DFT results

formula	space group	method	remark	total magnetic moment per atom [μB per atom]
Hf₂₄PbSi₇O₆₄	P4̄2m	r2SCAN meta-GGA	-	0.0
GaVP₄O₁₄	P1̄	r2SCAN+rVV10	-	0.0
ZrMgAs₂	R3̄m	r2SCAN meta-GGA	-	0.0
Ni6Pd5Ge6	Cmm2	r2SCAN meta-GGA	-	0.0
Be₂BPN₄	I4̄	r2SCAN meta-GGA	-	0.0
CsCl-type RuTi	-	r2SCAN meta-GGA	-	0.0
MgTe (magnesium telluride)	Fm3̄m	r2SCAN meta-GGA	-	0.0
BaSrSmGaS5	Ima2	r2SCAN meta-GGA	4f moments left out	0.0
Sb₂O₃ (antimony trioxide)	Cmcm	r2SCAN meta-GGA	-	0.0
Nb₇Sr₆O₂₁	R3̄	r2SCAN meta-GGA	-	0.0
Zr5Si6Se4	P4/n	r2SCAN meta-GGA	-	0.0
Ba₂As	P3̄m1	r2SCAN+rVV10	-	0.0
CsPS₄	C222₁	r2SCAN+rVV10	-	0.0
Rh₂LiSi₂	P4/mbm	r2SCAN meta-GGA	-	0.0
SnTlK₃O₂F₄	Aea2	r2SCAN+rVV10	-	0.0
ZrYbS₃	R3̄	r2SCAN+rVV10	-	0.0